First-principles data

We ran optB86b-vdW on Mg4CuGa (I422) and found that its DOS within ~0.2 eV of E_F is 0.382 states/eV per atom.
We ran r²SCAN on rhombohedral Rh3Lu2Ge (R-3m) and found that its DOS within ~0.2 eV of E_F is 0.536 states/eV per atom, its direction-averaged Drude plasma frequency is 4.351 eV, its bare in-plane plasma frequency ω_p,ab is 3.264 eV, its ħω_p,c is 5.958 eV, its direction-averaged ρλ is 13.27 10⁻¹⁶ Ω m² and its ρλ figure of merit for basal-plane transport is 22.32 10⁻¹⁶ Ω m².
When hexagonal Pt6CaB2 (P6/mmm) is calculated with optB86b-vdW, the DOS within ~0.2 eV of E_F is 0.292 states/eV per atom.
We ran r²SCAN on tetragonal PtMgCaGe2 (I-4m2) and found that its DOS within ~0.2 eV of E_F is 0.278 states/eV per atom, its direction-averaged Drude plasma frequency is 4.412 eV, its bare in-plane plasma frequency ω_p,ab is 4.601 eV, its ħω_p,c is 4.005 eV, its direction-averaged ρλ is 19.43 10⁻¹⁶ Ω m² and its ρλ figure of merit for basal-plane transport is 18.16 10⁻¹⁶ Ω m².